r2SCAN predicts that Hf6ON (No. 148) has a 5d orbital population per Hf atom (occupied states) of 2.8, an occupied Hf 5d band center relative to the Fermi level of -1.86 eV, a 2p orbital population per O atom (occupied states) of 4.8, an occupied O 2p band center relative to the Fermi level of -7.35 eV, a 2p orbital population per N atom (occupied states) of 4.1 and an occupied N 2p band center relative to the Fermi level of -5.22 eV.
r2SCAN gives La6CoRh2Pt (No. 146) a volume-specific absorption cross-section σ_abs/V of a small sphere in H₂O (400–700 nm) of 16 μm²/μm³ and a volume-specific absorption cross-section σ_abs/V of a small sphere in H₂O (700–1350 nm) of 5.3 μm²/μm³.
r2SCAN+rVV10 gives Sr3PdSn3Bi2 (No. 189) a (ρλ)_max (worst transport axis) of 25.0 ×10⁻¹⁶ Ω m².
r2SCAN+U gives Li2InVF6 (No. 1) a mean local plus induced spin moment per V atom of 2 Bohr magnetons.
r2SCAN gives Dy2NiSn6 (No. 65) an elastic stiffness C44 of 40.1 GPa, an elastic stiffness C55 of 60.6 GPa and an elastic stiffness C66 of 45.2 GPa.
r2SCAN+rVV10 gives C10H10BrNS (No. 2) an effective mass of electrons at an angle of 3° to the crystallographic a axis of 6.2 m0.
r2SCAN predicts that La3Rh2B2P3 (No. 139) has an incompressibility of 109 GPa.
r2SCAN gives CrNi2Zn (No. 123) an average interband ε₂ between 800 and 2500 nm of 44.